Computed values

Q: What does r2SCAN-D4//ωB97X-D3(BJ) give for the gas-phase dissociative ionization e⁻ + SnPhCl3 → SnCl3 + Ph⁺ + 2 e⁻ (remark: not checked against measurements)?
A: The thermochemical onset at 0 K is 11.18 eV.

Q: What does r2SCAN-D4//ωB97X-D3(BJ) give for the Ir(N2)⁻ + CO⁺ ion-pair channel of gas-phase Ir(CO)(N2) under electron impact (remark: not checked against measurements; a ground state's spin is unsure)?
A: The thermochemical onset at 0 K is 15.60 eV.

Task: estimate the PBE0-D3(BJ)//ωB97X-D3(BJ) result for the gas-phase dissociative ionization e⁻ + WO2(OH)(OtBu) → WO2(OtBu) + OH⁺ + 2 e⁻ (remark: not checked against measurements).
Answer: thermochemical onset at 0 K 17.97 eV

Task: estimate the ωB97M-V//ωB97X-D3(BJ) result for CrO⁺ formation from gas-phase CrOF (e⁻ + CrOF → CrO⁺ + F + 2e⁻) (remark: not checked against measurements).
Answer: thermochemical onset at 0 K 13.61 eV